Calculations on Mn on Si's site at the perfect screw dislocation in Si (Fd-3m) (Burgers vector 1/2⟨110⟩, line along ⟨110⟩, core structure: glide set, reconstructed with a double period, one defect per 15.4 Å of line) with dielectric-dependent r2SCAN hybrid on r2SCAN geometries (remark: the same calculation in r2SCAN missed its lab check) yield a dislocation binding energy of the defect with charge 0, positive if attractive of 1.46 eV.